First-principles data

[the study of a defect (r2SCAN, against HSE06's band edges)] orthorhombic Y2W3O12 (space group Pbcn), interstitial P: defect formation energy E_f (EF at midgap, most favorable chemical potentials) = 5.29 eV, interstitial E_f at EF = Eg/2 (elemental chemical potential) = 1.92 eV
[the study of a defect (r2SCAN, against HSE06's band edges)] trigonal Ca3Mg2Cu2P4 (space group P-3m1), interstitial S: defect formation energy E_f (EF at midgap, most favorable chemical potentials) = 2.83 eV, interstitial E_f at EF = Eg/2 (elemental chemical potential) = 0.54 eV
[the study of a defect (r2SCAN, against HSE06's band edges)] Cd2GeAs4 (space group Pnma), interstitial O: defect formation energy E_f (EF at midgap, most favorable chemical potentials) = 1.52 eV, interstitial E_f at EF = Eg/2 (elemental chemical potential) = -1.13 eV
[the study of a defect (r2SCAN, against HSE06's band edges)] cubic MgZn3Se4 (space group P-43m), Cu on the Mg site: defect formation energy E_f (EF at midgap, most favorable chemical potentials) = 0.23 eV
[the study of a defect (r2SCAN+rVV10, against HSE06's band edges)] triclinic Sb16Se21S3 (space group P-1), interstitial P: defect formation energy E_f (EF at midgap, most favorable chemical potentials) = 1.27 eV, interstitial E_f at EF = Eg/2 (elemental chemical potential) = 1.27 eV
[the study of a defect (r2SCAN, against HSE06's band edges, with one trapped carrier's self-interaction removed)] rhombohedral GaAl7O12 (space group R-3), Zn on the Ga site: defect formation energy E_f (EF at midgap, most favorable chemical potentials) = 0.24 eV
[the study of a defect (r2SCAN+rVV10, against HSE06's band edges)] Hg3ZnS4 (space group P-43m), interstitial Ni: defect formation energy E_f (EF at midgap, most favorable chemical potentials) = 1.09 eV, interstitial E_f at EF = Eg/2 (elemental chemical potential) = 0.55 eV
[the study of a defect (r2SCAN, against HSE06's band edges)] monoclinic Cu2CdSnSe2S2 (space group C2), interstitial Si: defect formation energy E_f (EF at midgap, most favorable chemical potentials) = 3.38 eV, interstitial E_f at EF = Eg/2 (elemental chemical potential) = 2.28 eV
[the study of a defect (r2SCAN, against HSE06's band edges)] Ag3PS4 (space group Pmn21), Pd on Ag's site: defect formation energy E_f (EF at midgap, most favorable chemical potentials) = 1.01 eV
[the study of a defect (r2SCAN+rVV10, against HSE06's band edges)] tetragonal Ag2CuPTe4 (space group I-4), interstitial H: defect formation energy E_f (EF at midgap, most favorable chemical potentials) = 1.60 eV
[the study of a defect (r2SCAN, against HSE06's band edges)] monoclinic SnTa2O6 (space group C2/c), interstitial H: defect formation energy E_f (EF at midgap, most favorable chemical potentials) = 1.17 eV
[the study of a defect (r2SCAN, against HSE06's band edges)] InGa2AlO6 (space group C2/c), interstitial Na: defect formation energy E_f (EF at midgap, most favorable chemical potentials) = 1.27 eV, interstitial E_f at EF = Eg/2 (elemental chemical potential) = -0.21 eV
[the study of a defect (r2SCAN, against HSE06's band edges)] tetragonal PbS2 (space group I4/mcm), interstitial Cd: defect formation energy E_f (EF at midgap, most favorable chemical potentials) = 3.15 eV, interstitial E_f at EF = Eg/2 (elemental chemical potential) = 1.53 eV
[the study of a defect (r2SCAN, against HSE06's band edges)] corundum-type Mg4Ta2O9 (space group P-3c1), interstitial Fe: defect formation energy E_f (EF at midgap, most favorable chemical potentials) = 1.39 eV, interstitial E_f at EF = Eg/2 (elemental chemical potential) = 1.39 eV
[the study of a defect (r2SCAN, against HSE06's band edges)] rhombohedral Lu3AlO6 (space group R-3), interstitial Li: defect formation energy E_f (EF at midgap, most favorable chemical potentials) = 0.09 eV, interstitial E_f at EF = Eg/2 (elemental chemical potential) = -0.58 eV
[the study of a defect (r2SCAN, against HSE06's band edges)] cubic GaAl3P4 (space group P-43m), Cd on the Al site: defect formation energy E_f (EF at midgap, most favorable chemical potentials) = 0.63 eV